crystal  case  method  change in zero-point energy from the separated reactants to the product [eV]
otherwise H-covered Si(001)-2×1 with unrebonded SB steps  reaction GeCl2(g) → GeCl2* (addition to dangling bonds; the Ge atom bridges the two sites) at two neighbouring atoms of a step's edge (bare Si and bare Si), 4.73 nm² cell  r2SCAN+rVV10  0.05